formula & space group & case & functional & remark & result \\
\hline
Ag2BiO3 & Pnna & r2SCAN-relaxed structure, a < b < c & LAK + Boltzmann transport with a constant relaxation time & the same calculation in r2SCAN missed its lab check on Hall coefficients for a constant mean free path; its Fermi surface is small, so slight doping could change this greatly; so anisotropic that a polycrystal's value can lie far from the mean & low-field Hall coefficient R0 for H ∥ a at T = 295 K -437 ×10⁻¹⁰ m³/C; ordinary Hall coefficient for B ∥ b and ωcτ ≪ 1 at 295 K (RH < 0 for electrons) -266 ×10⁻¹⁰ m³/C; normal Hall coefficient at 295 K in a weak magnetic field parallel to c (negative for n-type conduction) 175 ×10⁻¹⁰ m³/C; directional mean of the ordinary Hall coefficient for ωcτ ≪ 1 at 295 K (RH < 0 for electrons) -176 ×10⁻¹⁰ m³/C \\
C & Fd-3m & N on C's site, charge +1 & HSE06 & - & diagonal element of the isotropic on-site force-constant matrix of N 41.7 eV/Å² \\